First-principles data

PBE+D4 run on gamma-InSe, two-dimensional crystal, 2L finished: valence band maximum below the vacuum level = 5.66 eV
PBE run on CaLaCu4Ge4(010) [C2/m], 6.3 Å thick film finished: average DOS within approximately ±0.2 eV of the Fermi level = 0.476 states/eV per atom
r²SCAN+D4 run on In3GaTe2Se2 [Cm] (remark: doubtful: it includes the strain energy of another functional's geometry) finished: E_form = -0.52 eV per atom
PET-MAD-S 1.6+D3(BJ) (machine-learned potential) run on In2SeS [P3m1], two-dimensional crystal, 2L finished: cleaving energy = 0.30 J/m2
PBEsol run on InGaAlN3 [P3m1], neutral hydrogen at an interstitial site (H_i), cell size N_atoms = 24 finished: calculated maximum gap around the Fermi energy = 0.645 eV, calculated energy gap between occupied and unoccupied states = 0.000 eV
SevenNet-0+D3(BJ) (machine-learned potential) run on Sc2AsPO8 [I-4m2] finished: G_Hill = 67.29 GPa, isotropic Young's modulus in the Voigt–Reuss–Hill (VRH) scheme = 176.4 GPa, largest normal-mode wavenumber at the simulation cell's Brillouin-zone center = 1009 cm-1, mixing energy relative to ScPO4 and ScAsO4 in the I41/amd structure = 5.448 meV per atom, ν (Hill average) = 0.311, polycrystalline longitudinal elastic wave velocity vl = 7.813 km s⁻¹
HSE06 run on ScAlN2(10-10) [R-3m], 4.4 Å thick film finished: CBM depth below vacuum = 2.86 eV
PBEsol run on Hf2Mo2CN(100) [Cmmm], 7.0 Å thick film finished: specific surface energy = 2.37 J/m2
AM05 run on Ni4TiSi3 [R3] finished: volume = 11.7 Å³ per atom
HSE06@PBE run on BN, two-dimensional crystal finished: CBM depth below vacuum = 0.98 eV
SevenNet-0 (machine-learned potential) run on NbS2(100) [P4_2/mnm], 6.0 Å thick film finished: specific surface energy = -0.14 J/m2
PBEsol run on tetragonal WSi2 [I4/mmm] finished: lattice parameter a = 3.203 Å, lattice constant c = 7.815 Å; vs measured: a = 3.212, c = 7.88 Å (tetragonal)
LDA run on PtCuAl4 [I422], (100) surface, 6.0 Å film finished: average nearest-neighbor distance ⟨dNN⟩ = 2.474 Å, height difference between the highest and lowest nuclei in the film = 4.853 Å, minimum nearest-neighbour distance = 2.463 Å
r2SCAN run on NbVN2 [P-6] (remark: doubtful: it includes the strain energy of another functional's geometry) finished: E_form = -1.29 eV per atom
revPBE run on SiSn [P3m1], neutral vacancy on the silicon sublattice (V_Si) (site 2 of 3), cell size N_atoms = 24 finished: total magnetic moment per cell = 0.001 Bohr magnetons, largest on-site spin moment = 0.000 Bohr magnetons
PBEsol run on Li15Si4 [I-43d], neutral vacancy on the lithium sublattice (V_Li) (12-fold site), cell size N_atoms = 38 (remark: doubtful) finished: average DOS within approximately ±0.4 eV of the Fermi level = 0.315 states/eV per atom
optB88-vdW run on IrNi3 [R-3m], (11-20) surface, 5.2 Å film (remark: doubtful: it includes the strain energy of another functional's geometry) finished: specific surface energy = 2.79 J/m2
WC run on CoIr2(0001) [P-3m1], 12.7 Å thick film finished: average DOS within approximately ±0.2 eV of the Fermi level = 1.294 states/eV per atom, spin polarization P close to the Fermi level = -14.43 %, largest on-site spin moment = 1.541 Bohr magnetons
HSE06 run on SnGeSeO3, sheet finished: valence band maximum below the vacuum level = 7.48 eV
LDA run on WMoN2 [P3m1], neutral vacancy on the nitrogen sublattice (V_N) (site 4 of 4), 32-atom supercell, referenced to the pure elements (remark: doubtful: it includes the strain energy of another functional's geometry) finished: E_f = 2.35 eV
r2SCAN run on SnSi3 [P3m1], (11-20) surface, 10.1 Å film, hydrogen-capped finished: CBM depth below vacuum = 3.36 eV
PBE run on ScInGaN3 [P3m1], zinc-for-gallium substitution (Zn_Ga), on 1 of 4 sublattice sites finished: calculated maximum gap around the Fermi energy = 1.487 eV, calculated energy gap between occupied and unoccupied states = 0.000 eV
PBEsol run on Al5PAs3Sb(010) [Imm2], 8.2 Å thick film finished: CBM depth below vacuum = 4.21 eV
LDA run on B27 TiSi(100), 9.7 Å thick film finished: WF = 3.14 eV